Computed values

Ag2CuAl (space group #187), at 4 GPa; r²SCAN+rVV10; near-Fermi-level density of states (DOS, window half-width ≈ 0.2 eV): 0.196 states/eV per atom